monoclinic HfO2 (P2_1/c, no. 14), Br incorporated on the O sublattice, O site with 3 Hf ligands, mean bond length 2.08 Å, net spin moment 0 μB when the charge is +3 and 1 μB when it is +2 by DD-r2SCAN (remark: it has rearranged away from the named sites; one charge is never the lowest (negative U)) -> triple donor level (3+/2+) above E_v 1.40 eV, triple donor level (3+/2+) below E_c 5.18 eV